Simulation summary

| formula | space group | system | method | remark | result |
|---|---|---|---|---|---|
| Ca1 P1 S3 | R-3 | nanosheet, 4 monolayers | r²SCAN+D4 | - | harmonic mean of the directional hole effective masses 2.170 m₀ |
| Br1 Li1 O2 Po1 | P2$_1$/m | - | r²SCAN | doubtful | harmonic mean of the directional hole effective masses 2.466 m₀ |
| Ge5 O24 Si1 Zn12 | P1 | - | HSE | doubtful | harmonic mean of the directional hole effective masses 3.325 m₀ |
| Ga1 N2 Y1 | P3$_1$21 | - | vdW-DF | doubtful | harmonic mean of the directional hole effective masses 1.820 m₀ |
| MgTe | Fm-3m | - | HSE12 | doubtful | harmonic mean of the directional hole effective masses 0.416 m₀ |
| Bi2InS4I | C2/m | - | LDA | - | harmonic mean of the directional hole effective masses 0.761 m₀ |
| Li2 Ra1 Se4 Sn1 | I-42m | - | r²SCAN | - | harmonic mean of the directional hole effective masses 0.841 m₀ |
| In3BNP3 | Cm | - | GGA-PBEsol | doubtful: the gap is so narrow that the bands may be inverted | harmonic mean of the directional hole effective masses 0.315 m₀ |
| K1 Li2 Rb1 Te2 | P4mm | - | AK13 | doubtful | harmonic mean of the directional hole effective masses 1.276 m₀ |
| RhAsP | P21 | - | HSE12 | doubtful | harmonic mean of the directional hole effective masses 0.415 m₀ |
| CuTa2O6 | Imm2 | - | HSEsol | - | harmonic mean of the directional hole effective masses 1.425 m₀; maximum local spin moment 0.744 Bohr magnetons |
| As6 Ge1 Mg4 P2 Si3 | P1 | - | r²SCAN | - | harmonic mean of the directional hole effective masses 0.284 m₀; alloy formation enthalpy from the C2 parent compounds Mg$_2$Si$_2$PAs$_3$ and Mg$_2$Ge$_2$PAs$_3$ 0.402 meV/atom |
| O4 Rb3 Tc1 | I-42m | - | GGA-PBEsol | doubtful | harmonic mean of the directional hole effective masses 4.985 m₀ |
| Cd1 Mg3 Te6 Zn2 | Cm | - | GGA-PBEsol | - | harmonic mean of the directional hole effective masses 0.348 m₀; alloy formation enthalpy from the Cm parent compounds CdZn$_5$Te$_6$ and CdMg$_5$Te$_6$ 10.47 meV/atom |
| Ag1 Cl5 F1 Fr1 Sn1 | P1 | - | HSE | doubtful | harmonic mean of the directional hole effective masses 6.108 m₀ |
| InGa2S2Se | Cm | - | optB88-vdW | - | harmonic mean of the directional hole effective masses 0.660 m₀ |